First-principles data

TPSS gives MgMoN2 in P63/mmc (-1% uniaxial strain along [0001]) a calculated band gap of 0.67 eV.